First-principles data

The (010) surface of Ba4Ag2N in P21/m (11.5 Å film) was studied in r2SCAN+SOC, where its computed band gap equals 0.0 eV.

Within HSE06, the AsHgP(11-20) surface in R3m, rhombohedral (8.7 Å thick) is found to have a computed smallest direct gap of 0.513 eV.

A neutral Al vacancy (next to 3 As and 3 P) in GaAl6P3As4 in P-1 (28-atom cell, from the pure elements) was studied in WC (remark: doubtful: it includes the strain energy of another functional's geometry), where its formation energy equals 1.8 eV.

The neutral point defect Cu_i in F6OsRb2 in P-3m1, trigonal (relative to the pure elements, supercell of 27 atoms) was studied in PET-OMat-S (machine-learned potential), where its formation energy equals 2.2 eV.